Computed values

crystal, symmetry, case, functional, remark, result
ionization equilibrium [SnF(H₂O)₃]⁺ ⇌ H⁺ + [SnF(OH)(H₂O)₂] in aqueous media, -, -, PBE0-D3(BJ)/SMD//B3LYP-D4 with 12 explicit outer waters, the same calculation in ωB97M-V/SMD missed its lab check; the method's mean absolute error on like measurements is 2.2 log units, pKa at 25 °C 5.0
pristine (0001) face of the α polymorph of Al₂O₃, -, "ordered monolayer of the amine C12H27N (R-NH2 → RNH2*, R = dodecyl), 5.11 × 10¹⁴ molecules/cm², 1 per cell", rev-vdW-DF2, this kind of calculation missed its lab check; such changes were mostly too negative, "change in work function on coating (the step in the vacuum level, with no band bending) -3.68 eV"
Ir(111) surface with a 1/4 ML (2×2) oxygen overlayer in fcc hollow sites, -, "Ru atom (bonded to 4 O) of intact adsorbed RuO4, coverage 0.98 × 10¹⁴ cm⁻²", r2SCAN ΔSCF on r2SCAN+rVV10 geometries, "its lab check passed, but had no case like this; its calibration, in a metal, may not carry over; a bond of the surface opens; less sure for a transition metal in a compound", "core-level Ru 3d5/2 binding energy (from the Fermi level, calibrated to one measured line) 282.45 eV"
free-standing (100) film of 4 cation layers cut from body-centred tetragonal (P42/mnm) GaN, -, "hkl relative to a 5.5 Å × 5.5 Å × 3.2 Å cell, unpassivated", r2SCAN+rVV10, this method missed its lab check, "change from the bulk in the spacing between cation layers 1 and 2 (counted from the surface, mean of both faces) -4.5 %; change from the bulk in the spacing between cation layers 2 and 3 (counted from the surface, mean of both faces) -1.8 %"
isolated neutral Co–Pb atom pair, -, "lowest-energy electronic solution found, head-on encounter, energy as ECM", scalar-relativistic LDA, not checked against measurements, distance of closest approach (at 300 eV) 0.895 Å; distance of closest approach (at 1000 eV) 0.663 Å; distance of closest approach (at 3000 eV) 0.4857 Å
cubic NaCl-structured Al₀.₆₇Sc₀.₃₃N with anion-site O (6.25% of anion sites) compensated by cation-site vacancies (2.08% of cation sites), -, "zero stress, one Al₃₁Sc₁₆N₄₅O₃ special quasirandom structure (SQS)", DFT (PBEsol), not checked against measurements, lattice constant a 4.210 Å
"otherwise H-terminated Si₀.₅Ge₀.₅(001)-(2×1), coherently strained to Si (−2.0% strain)", -, "reaction SiH2Cl2(g) → SiH2Cl* + Cl* (dissociative adsorption; SiH2Cl goes to the Ge atom and Cl to the Si atom) at the two atoms of one dimer (bare Si and bare Ge), periodic surface cell, 2.36 nm²", RPBE//r2SCAN+rVV10, not checked against measurements; one random arrangement of the alloy, adsorption energy before reaction (negative if bound) 0.12 eV; reaction energy (from the separated reactants to the product) -1.21 eV
gas-phase ion-pair formation e⁻ + GeMeF3 → GeMeF2⁺ + F⁻ + e⁻, -, -, ωB97M-V//ωB97X-D3(BJ), not checked against measurements, thermochemical threshold energy at 0 K 10.39 eV
single Mn atom on free-standing ML 1T-PtS₂ with a top-bottom S vacancy pair at the shortest possible separation, -, -, r2SCAN+rVV10, this method missed its lab check; the empty opening is metastable; a lower state that displaces an atom of the sheet isn't counted, "binding energy (at its deepest site, against the free atom, positive if bound) 4.11 eV; energy relative to bulk Mn (at its deepest site) -0.66 eV; energy relative to an adatom on the pristine sheet (at its deepest site) -1.24 eV"
gaseous OsOF2, -, name: difluorooxoosmium, PBE0-D3(BJ)//ωB97X-D3(BJ), not checked against measurements, vertical ionization energy 10.01 eV; adiabatic ionization energy 9.80 eV; vertical electron affinity 1.71 eV; adiabatic electron affinity 2.27 eV; anion vertical detachment energy 2.98 eV
P4mm KNbO₃(001) ferroelectric capacitor with SrO-terminated SrIrO₃(001) top and bottom electrodes in short circuit, -, "ferroelectric thickness 17 cation layers, NbO₂ terminal planes, cubic perovskite SrIrO₃ contacts strained to match the film, ideally abrupt interfaces, one domain", spin-polarized r2SCAN+rVV10 on geometries relaxed without spin, "the same calculation in HSE06 missed its lab check; sensitive to the k-mesh; carriers spilled into the film in r2SCAN+rVV10, so barriers and fields reflect a pinned band edge, not the interface", electron barrier (interface that the polarization points away from) 0.07 eV; electron barrier (interface that the polarization points toward) -0.51 eV; hole barrier (interface that the polarization points away from) 1.91 eV; hole barrier (interface that the polarization points toward) 2.49 eV
pristine RuAl(110), -, "C atom (bonded to 3 H and C; one of 3 alike) of intact adsorbed AlEt3, coverage 1.00 × 10¹⁴ cm⁻²", r2SCAN ΔSCF on r2SCAN+rVV10 geometries, "its lab check passed, but had no case like this", "core-level C 1s binding energy (from the Fermi level, calibrated to one measured line) 284.11 eV"
tetragonal (P42/nmc) HfO2 with Mo on 12.5% of the cation sites and compensating vacancies on 6.25% of the cation sites, -, "stress-free, one quasi-random Hf26Mo4O64 cell", r2SCAN+rVV10, "not checked against measurements; the tetragonal cell is distorted, and is tetragonal only on average", Hill bulk modulus 164 GPa; Hill shear modulus 59 GPa
amorphous-phase HfSiO₄, -, "one N2 molecule, diffusion bottleneck of a single cell, ring with 3 Hf, 4 Si and 7 O, center 1.52 Å from the nearest atom of the guest-free host, shortest contact d(N–Hf) = 2.27 Å", transition-state theory on r2SCAN+rVV10, not checked against measurements; a learned potential made the glass; uncertain by an order of magnitude or more; a real film may be far more permeable, "log10 of the permeability in mol/(m s Pa) (that cell's, dilute gas, 25 °C) -47.0; log10 of the permeability in mol/(m s Pa) (that cell's, dilute gas, 200 °C) -35.5; log10 of the permeability in mol/(m s Pa) (that cell's, dilute gas, 400 °C) -29.5; log10 of the permeability in mol/(m s Pa) (that cell's, dilute gas, 900 °C) -23.5"
"aqueous cleavage of the Si-Si bond of SiF-Si at a corner of a ten-atom cage cut from silicon and capped with H, as on a (111) face (a cluster model of silicon) by HF", -, "plus 3 explicit H2O, etchant conc. 1 M, proceeding associatively", ωB97M-V/C-PCM//B3LYP-D4, this method missed its lab check; a lower path may exist, "Gibbs energy barrier at 25 °C (largest rise from the reactants or any minimum reached first) 117.3 kJ/mol; log10 of the Eyring rate per bond in s⁻¹ (25 °C, 1 mol/L of etchant) -7.8"
h-BN, P63/mmc, interstitial Ag, DD-RSH-CAM, a lower state may be missing; a further charge may be stable; this method missed its lab check, highest stable charge 1 e; lowest stable charge -1 e
the gas-phase dissociation Mo(NtBu)H⁻ → MoH⁻ + NtBu, -, -, ωB97M-V//ωB97X-D3(BJ), not checked against measurements; a ground state's spin is unsure, dissociation energy at 0 K 4.35 eV
Al₃Nb, #139, "aluminum-on-niobium antisite defect (Al_Nb), tetragonal D0_22-ordered, space group I4/mmm (No. 139)", RPBE + dilute-defect thermodynamics, not checked against measurements, effective formation energy at low temperature (stoichiometric crystal) 2.51 eV
cubic SrTiO₃, #221, arsenic interstitial (Asᵢ), r2SCAN with HSE06 band edges, a lower state may be missing; an unsure finite-size correction; the host's gap is unsure, transition level above valence band (+5/+3) 1.60 eV; transition level below conduction band (+5/+3) 1.73 eV
Ge-doped monoclinic Hf₀.₅Zr₀.₅O₂ (P21/c) with 6.25% of cation sites substituted, -, "epitaxially strained to the (111) plane of the polar phase at +2% biaxial strain, in its own lowest-energy orientation, single Hf₁₅Zr₁₅Ge₂O₆₄ SQS", r2SCAN+rVV10, -, density 8.086 g/cm³; effective polar phonon frequency 338 cm-1
tetragonal (P42/nmc) Hf0.75Zr0.25O2 with La on 12.5% of the cation sites and compensating vacancies on 3.12% of the O sites, -, "stress-free, one quasi-random Hf21Zr7La4O62 cell", r2SCAN meta-GGA, "not checked against measurements; the tetragonal cell is distorted, and is tetragonal only on average; nearer to cubic than to tetragonal", mean optical permittivity 4.75
"initially bare NiAl(110), after adsorbing 4.3 N per nm²", -, "removal of one surface atom as Ni(g), 0.92 nm² cell", rev-vdW-DF2//r2SCAN+rVV10, "not checked against measurements; a rebuilt layer, which a real surface needn't reach; an upper bound", "removal energy (at the easiest site found, with any ligands taken from the surface) 5.41 eV"
free-standing (110) slab of polar orthorhombic (Pca21) ZrO₂ with 8 cation layers, -, "polarization axis c, -3% applied biaxial strain, adsorbate-free", PBEsol on r2SCAN+rVV10 geometries, not checked against measurements; it may have no barrier to the lower form; only metastable, "surface energy (mean of both faces, relative to the equally strained crystal) 1.69 J/m2; energy relative to the bulk monoclinic (P21/c) phase without strain 579.7 meV per cation; magnitude of the difference between its faces' vacuum levels 0.81 eV"
F⁻ formation from gas-phase SbF by electron attachment with loss of atomic Sb, -, -, PBE0-D3(BJ)//ωB97X-D3(BJ), not checked against measurements, thermochemical threshold energy at 0 K 0.85 eV